- Ba₂PdAu₆Si (R-3m), neutral native barium interstitial, 30-atom cell: PBEsol density of states within about 0.4 eV of the Fermi energy 0.408 states/eV per atom
- HfZr₂Co (Cmc2₁): PBEsol density of states within about 0.4 eV of the Fermi energy 1.157 states/eV per atom, enthalpy of mixing ΔH_mix from the Cmcm end members Zr₃Co and Hf₃Co 0.382 meV per atom
- ZrNi₂Si₂ (I4/mmm), substitutional iron on the nickel site, 1 in 10: HSE12s density of states within about 0.4 eV of the Fermi energy 0.355 states/eV per atom
- Mn₆CN₂ (P-31m): r2SCAN density of states within about 0.4 eV of the Fermi energy 0.532 states/eV per atom, spin polarization ratio near the Fermi energy -12.97 %, largest atomic spin magnetic moment 2.531 μ_B
- Y₂HfP₃ (P-3m1), neutral helium interstitial defect, 24-atom cell: r2SCAN density of states within about 0.4 eV of the Fermi energy 0.231 states/eV per atom
- VSnS2Se2 (P-3m1): LDA density of states within about 0.4 eV of the Fermi energy 0.423 states/eV per atom, spin polarization ratio near the Fermi energy 45.66 %, largest atomic spin magnetic moment 0.932 μ_B
- Ti₂TaNbN₄ (I4/mmm), substitutional carbon on the nitrogen site (next to 1 Nb, 1 Ta and 4 Ti), 1 in 20: PBEsol density of states within about 0.4 eV of the Fermi energy 0.420 states/eV per atom
- TaNbMo₂P₄ (P3m1), substitutional chlorine on the phosphorus site (site 3 of 8), 12.5% Cl: N12-SX density of states within about 0.4 eV of the Fermi energy 0.338 states/eV per atom
- Hf₄RuRh₃ (I4/mmm), substitutional niobium on the hafnium site, 1 in 16: LDA density of states within about 0.4 eV of the Fermi energy 0.825 states/eV per atom
- Mn₃Si (Fm-3m), substitutional zinc on the silicon site, 1 in 8: r2SCAN+rVV10 (remark: doubtful: the cells may be in different spin or electronic states, so their differences needn't come from the stated change) density of states within about 0.4 eV of the Fermi energy 0.670 states/eV per atom, spin polarization ratio near the Fermi energy 31.08 %, net magnetic moment of the simulation cell (spin only) 54.76 μ_B, largest atomic spin magnetic moment 3.157 μ_B
- Cr3Si-type Ti₃Pt: SOGGA density of states within about 0.4 eV of the Fermi energy 1.252 states/eV per atom
- HfTa5C6 (C2/m), Mn substituting for Ta (site 3 of 3), 1 in 15: PBEsol density of states within about 0.4 eV of the Fermi energy 0.315 states/eV per atom, spin polarization ratio near the Fermi energy 4.04 %, net magnetic moment of the simulation cell (spin only) 2.501 μ_B, largest atomic spin magnetic moment 2.326 μ_B
- Ni₂HfGe₂ (I4/mmm), neutral germanium-on-nickel antisite, 25-atom cell: HSE06 density of states within about 0.4 eV of the Fermi energy 0.262 states/eV per atom
- Y₂Pt₄NiGa₃ (C222), substitutional gold on the platinum site (site 2 of 3), 1 in 12: PBEsol density of states within about 0.4 eV of the Fermi energy 0.548 states/eV per atom
- YAuBi2 (P4/mmm), neutral Bi vacancy, 32-atom cell: vdW-DF-cx density of states within about 0.4 eV of the Fermi energy 0.457 states/eV per atom
- NbRh₃ (Pm-3m): TM density of states within about 0.4 eV of the Fermi energy 0.607 states/eV per atom
- Ti₂VSi₃ (Amm2), neutral silicon-on-titanium antisite (site 1 of 2), 36-atom cell: PBEsol density of states within about 0.4 eV of the Fermi energy 0.632 states/eV per atom
- Y₃NiAl₃Ge₂ (P31m), substitutional silicon on the germanium site, 1 in 6: r2SCAN density of states within about 0.4 eV of the Fermi energy 0.426 states/eV per atom
- D88 Zr₅Si₃: r2SCAN density of states within about 0.4 eV of the Fermi energy 0.483 states/eV per atom
- ZnCdGePbAs4 (C2): LDA density of states within about 0.4 eV of the Fermi energy 0.192 states/eV per atom
- Rh₅Ge₂Si (Pbam), substitutional indium on the silicon site, 1 in 4: AM05 density of states within about 0.4 eV of the Fermi energy 0.543 states/eV per atom
- Zr₈C₄O₃ (C2/m), neutral vacant zirconium site (next to 3 C and 2 O), 30-atom cell: HSE06 density of states within about 0.4 eV of the Fermi energy 0.239 states/eV per atom
- NbIr₃ (Pm-3m), substitutional magnesium on the iridium site, 1 in 24: HISS density of states within about 0.4 eV of the Fermi energy 0.232 states/eV per atom
- Nb₂MoCN₂ (P3m1), neutral nitrogen-on-carbon antisite, 24-atom cell: optB88-vdW density of states within about 0.4 eV of the Fermi energy 0.180 states/eV per atom